First-principles data

With DFT (PBEsol), we obtain for a single Pd adatom at a close-packed step of Cu(100) (remark: the same calculation in r2SCAN+rVV10 missed its lab check on metal adatoms) an E_ads at the step foot (vs. free atom, negative = bound) of -4.405 eV. With DFT (PBEsol), we obtain for an isolated Mn adatom at a close-packed step edge of Pt(100) (remark: the same calculation in r2SCAN+rVV10 missed its lab check on metal adatoms) an E_ads at the step foot (vs. free atom, negative = bound) of -5.345 eV.